First-principles data

Formula & Symmetry & Functional & Remark & Magnetic moment [μB/atom] \\
\hline
ScSn & I4₁/amd, tetragonal & r2SCAN meta-GGA & - & 0.00 \\
LiSi₂N₃ & Cmc2₁, orthorhombic & rev-vdW-DF2 & - & 0.00 \\
Bi₂ZrB₂O₈ & R3̄m, rhombohedral & r2SCAN+rVV10 & - & 0.00 \\
K₂BeZnAs₂ & Pmmn, orthorhombic & r2SCAN+rVV10 & - & 0.00 \\
Cu₇Al₂Sn & Amm2, orthorhombic & r2SCAN meta-GGA & - & 0.00 \\
orthorhombic dicalcium silicide & Pnma, orthorhombic & r2SCAN+rVV10 & - & 0.00 \\
NaAlP₂S₆ & Fdd2, orthorhombic & r2SCAN meta-GGA & - & 0.00 \\
NaLa₃SnSe₃ & Pm3̄m, cubic & r2SCAN+rVV10 & - & 0.00 \\
LiCdAl3As4 & P63mc & HSE06+D3 & - & 0.00 \\
Cs₂SeI₄ & I4/mmm, tetragonal & DFT-LDA & - & 0.00 \\
C14 ZrAl2 & P63/mmc & DFT (PBE) & - & 0.00 \\
NdV2O6(IO3) & Pbcm & r2SCAN meta-GGA & 4f moments left out & 0.00 \\
antimony oxybromide (SbOBr) & C2/c, monoclinic & r2SCAN+D4 & - & 0.00 \\
Ca₂BeSiS & R3̄m, rhombohedral & r2SCAN meta-GGA & - & 0.00 \\
BAsH4 & Amm2 & r2SCAN+rVV10 & - & 0.00 \\
cadmium orthogermanate (Cd₂GeO₄) & I4/mmm, tetragonal & HSE06 hybrid DFT & - & 0.00 \\
Nb₅Se₄ & I4/m, tetragonal & r2SCAN meta-GGA & - & 0.00 \\
TlCuThTe2Se & Cmcm & r2SCAN+rVV10 & - & 0.00 \\
MoAl3 & Immm & r2SCAN meta-GGA & - & 0.00 \\
KBaInSb₂ & Ima2, orthorhombic & HSE06 hybrid DFT & - & 0.00 \\
MoSI & F4̄3m, cubic & r2SCAN meta-GGA & - & 0.00 \\
BaBr₂Cl₄ & C2/m, monoclinic & r2SCAN meta-GGA & - & 0.00 \\
NiPd₂Be₃ & P3̄m1, trigonal & r2SCAN meta-GGA & - & 0.00 \\
AuAlSe₂ & P4₂/m, tetragonal & r2SCAN meta-GGA & - & 0.00 \\